We ran MACE-MPA-0 (machine-learned potential) on K4SeTe in R-3m and found that its shear modulus (Hill average) is 6.58 GPa, its Young's modulus (Hill average) is 16.60 GPa, its elastic constant C11 is 17.63 GPa, its elastic constant C12 is 6.73 GPa, its elastic constant C13 is 8.34 GPa and its elastic constant C33 is 24.18 GPa. When the (110) surface of SnGe in F-43m (6.6 Å film, hydrogen-capped) is calculated with DFT-LDA (remark: doubtful: it includes the strain energy of another functional's geometry), the surface energy relative to the bulk and H2 molecules is 0.281 J/m². We ran HSE06@PBE on CdMg2O3(010) surface in Immm (d_slab = 4.4 Å) and found that its electron affinity is 3.00 eV. When a neutral C vacancy (site 1 of 4) in MoSi3C4 in P3m1 (32-atom cell, from the pure elements) is calculated with DFT-LDA (remark: doubtful: it includes the strain energy of another functional's geometry), the formation energy is 0.91 eV. When InGa2SbAs2 in P3m1 is calculated with PBE+D3, the calculated band gap is 0.00 eV. When the neutral Hf vacancy in m-HfO2 (24-atom host supercell, Hf-rich regime) is calculated with PET-OMat-S+D3(BJ) (machine-learned potential), the formation energy is 16.71 eV. We ran DFT (PBEsol) on PdTiSi2(110) surface in Pmc2_1 (d_slab = 8.8 Å) and found that its surface energy is 1.23 J/m2. We ran DFT (r2SCAN) on the neutral N vacancy in In2Ca4N in I4_1/amd (calculated in a cell of 28 atoms) and found that its density of states within about 0.4 eV of the Fermi level is 0.289 states/eV per atom. We ran WC on a (11-20)-oriented slab of AgAu (roughly 9 Å in thickness, a {110} face of the cubic parent, outermost silver substituted with cadmium) and found that its density of states within about 0.2 eV of the Fermi level is 0.330 states/eV per atom. We ran DFT (r2SCAN) on WTiO5(100) surface in Pmn2_1 (d_slab = 7.6 Å) and found that its surface energy is 0.57 J/m2. We ran DFT (PBEsol) on As substituting for Si in Pt2GeSi in P2_1/m (substituted fraction x = 1/8) and found that its density of states within about 0.4 eV of the Fermi level is 0.281 states/eV per atom. We ran DFT (r2SCAN) on the (0001) surface of C40 NbSi2 in P6422 (11.0 Å film) and found that its density of states within about 0.2 eV of the Fermi level is 0.698 states/eV per atom.